Simulation summary

r2SCAN meta-GGA gives N on C's site next to P on Si's site in 4H-SiC in P63mc (4H polytype, charge 0, on the C site with 4 Si at 1.88 to 1.90 Å and the Si site with 4 C at 1.88 to 1.89 Å) (remark: such values missed their lab check) an initial-state contribution to the C 1s XPS binding-energy shift from the pristine crystal, averaged over 2 atoms 4.1 Å from the defect centre of -0.08 eV, an initial-state C 1s BE shift vs. pristine bulk (one atom, 4.3 Å from defect center) of -0.09 eV and an initial-state C 1s BE shift vs. pristine bulk (one atom, 5.3 Å from defect center) of -0.17 eV.
r2SCAN meta-GGA predicts that B on C's site next to N on C's site in C in Fd-3m (charge 0) (remark: such values missed their lab check) has an initial-state contribution to the C 1s XPS binding-energy shift from the pristine crystal, averaged over 3 atoms 1.9 Å from the defect centre of 1.28 eV, an initial-state contribution to the C 1s XPS binding-energy shift from the pristine crystal, averaged over 3 atoms 2.0 Å from the defect centre of -1.34 eV, an initial-state contribution to the C 1s XPS binding-energy shift from the pristine crystal, averaged over 2 atoms 2.6 Å from the defect centre of 0.20 eV, an initial-state ΔEB(C 1s) w.r.t. perfect crystal (avg. of 3 atoms at r = 3.2 Å from defect center, lower-valued of 2 site types at this r) of -0.26 eV and a carbon 1s initial-state chemical shift in binding energy, referenced to the perfect lattice and averaged over the 3 atoms in the higher-valued of 2 distinct sets lying 3.2 Å from the centre of the defect of 0.26 eV.